Simulation summary

formula	space group	system	functional	remark	result
ordered Mg₀.₅Zn₀.₅O	Pmc2₁, no. 26	point defect Auᵢ, alloy with ordered site occupancies	r2SCAN	the spin is unsure; a lower state may be missing	number of unpaired electrons (q = +2) 1; number of unpaired electrons (q = +1) 0.0; on-site magnetic moment of Au in the +2 charge state, integrated over the PAW sphere 0.34 μB
gas-phase reaction Ru(C2H5)Cp(CO)2 + Si(O)(OSiH3)2 → Ru(OSi(OSiH3)2(CH2CH3))Cp(CO)2	-	second reactant: a molecular model of a silanone, which is an Si=O; surface modeled: silica	ωB97X-D3(BJ)	-	entropy change at 298 K and 1 bar from the separated reactants to the singlet activated complex of step 2 of 2 -199.6 J/(mol K); ZPE correction to the TS enthalpy relative to the isolated reactants (singlet surface, step 2 of 2) 2.8 kJ/mol
a-InGaZnO (In:Ga:Zn = 2:3:1)	-	O atom (bonded to 1 In and 2 Ga; 3.34 Å from the defect) at an O vacancy holding one H (charge -1; as H on metal; the missing O was bonded to 2 In and 2 Ga; nearest metals In at 1.6 Å, In at 2.1 Å, Ga at 2.2 Å, Ga at 2.3 Å and Zn at 3.4 Å)	HSE06 on r2SCAN geometries	such values missed their lab check; a learned potential made the glass; metals trap two of the electrons, and in HSE06 such forms are almost never as stable as charge +1	C_Q (e²qQ/h) of ¹⁷O 3.73 MHz
uncovered (111) face of In₂O₃ in its bixbyite form	-	O atom (bonded to O and In of the surface) of adsorbed atomic O, adsorbed at a surface density of 0.56 × 10¹⁴ per cm²	HSE06 ΔSCF on r2SCAN+rVV10 geometries	not checked against measurements; a bond of the surface opens	O 1s binding energy shift relative to O bonded to 2 H in gas-phase H₂O -4.22 eV
amorphous indium gallium oxide with an atomic In:Ga ratio of 2:1	-	In atom (with a share of the trapped electrons; neighbours O at 2.09, 2.13 and 2.23 Å; nearest metal In at 2.83 Å; 3.17 Å from the defect) at interstitial H (charge -1; as a hydroxyl; nearest metals In at 2.8 Å, In at 2.9 Å, Ga at 2.9 Å, In at 3.0 Å and In at 3.1 Å)	LAK ΔSCF on r2SCAN geometries	not checked against measurements; a learned potential made the glass; metals trap two of the electrons, and in HSE06 such forms are almost never as stable as charge +1; includes a lasting rearrangement of the glass; without the cell's charged background, about 0.2 eV higher per unit of positive charge	In 3d core-level shift (CLS) from the mean In binding energy in the pristine film -0.49 eV
Cl-for-O substitution in amorphous In-Zn oxide with 1 In to every 3 Zn	-	-	HSE06 (relaxed in HSE06)	a learned potential made the glass; not checked against measurements; a lower hop is often missed; one hop doesn't show how mobile it is	σ over sites of the minimum single-hop migration barrier, Cl at q = +1 0.84 eV
thermal ALD of Mo on Mo(111) from Mo(PhEt)2, then O3, then H2	-	doses: 10 Pa for 2 s then 100 Pa for 10 s then 100 Pa for 10 s, with 5 s purges, PhEt: ethylbenzene	a mean-field microkinetic model on r2SCAN+rVV10//rev-vdW-DF2 (worse than guessing on published processes)	this model missed its lab check; the precursor already loosens a ligand as it lands; the model has no sink for the precursor's carbon, so any that stays limits growth; no sign that the precursor is stable; saturation is unsure, as dense layers rebuild the surface; near this end, growth that counts as self-limited may still rise with the dose	upper edge of the ALD window within the scanned range of 50 to 400 °C 400 °C
H-terminated Ge(110) (one H per surface Ge atom)	-	etch step (*Ge)(*GeH)2Ge(NH2) + HF(g) → (*Ge)(*GeH)GeF(NH2) + *GeH2 (HF breaking the Ge-Ge chain bond), supercell cross-section 1.36 nm²	r2SCAN+rVV10	-	change in the slab's outward dipole per simulation cell on going from the unreacted surface to the saddle point -0.11 e Å; q_Hirshfeld(reacting F, TS) -0.26 e; q_Hirshfeld(reacting H, TS) 0.00 e; change in outward dipole moment per cell from the initial surface to the adsorbed products 0.09 e Å
wurtzite aluminium nitride	P6₃mc, no. 186	point defect S(N), charge 0, spin 1/2, about Cs symmetry, nucleus: N with 4 Al at 1.86 to 1.90 Å, 1.88 Å from the atom with the most spin, mean of 2 alike	HSE06	-	smallest-magnitude principal value of the ¹⁴N hyperfine tensor 34.5 MHz; ¹⁴N HFC principal value Aii (second largest in magnitude) 34.8 MHz; ¹⁴N HFC tensor principal value of greatest magnitude 41.2 MHz; core contribution to A_iso(¹⁴N) -1.40 MHz
amorphous indium zinc oxide with an atomic In:Zn ratio of 5:1	-	In atom (bonded to 6 O at 2.17 to 2.23 Å), defect-free, melt-quenched sample 3	HSE06 on r2SCAN geometries	such values missed their lab check, which had only other elements; a learned potential made the glass	C_Q(¹¹⁵In) 92 MHz
aluminum at the Σ5 (210)[001] symmetric tilt grain boundary in bcc tungsten	-	areal solute density 1/0.90 nm⁻²	RPBE	only its sign in r2SCAN was checked against measurements	ΔW_sep per solute atom (Rice-Wang), solute at the most stable site of either fracture surface, negative for embrittlement -1.05 eV
argutite (germanium oxide)	-	point defect Ptᵢ	DD-RSH-CAM	a further charge may be stable; a lower state may be missing; this method missed its lab check	most positive thermodynamically stable charge state 4 e; lower end of the stable charge-state range 0.00 e